Computed values

[GW (G₀W₀@r2SCAN)] B-type Sc2O3 (C2/m): calculated energy band gap = 5.90 eV [lab value: Sc2O3 (Ia-3): band gap = 5.9 eV (single crystal)]